Calculated properties

non-crystalline Ga-Zn oxide of metal composition Ga:Zn = 1:1, O atom (neighbours Ga at 1.85 Å (which has 4 O), Zn at 1.89 Å (4 O), Zn at 1.98 Å (4 O), Ga at 2.17 Å (5 O); 2.5 Å from the defect) at interstitial H (charge -1; as H on metal; nearest metals Ga at 1.6 Å, Zn at 2.2 Å, Ga at 2.5 Å, Zn at 2.9 Å and Zn at 3.0 Å)
functional: LAK ΔSCF on r2SCAN geometries
remark: not checked against measurements; a learned potential made the glass; usually not the lowest form at this charge; without the cell's charged background, about 0.2 eV higher per unit of positive charge
O 1s chemical shift in binding energy, referenced to the average of all O sites in the defect-free film: 0.45 eV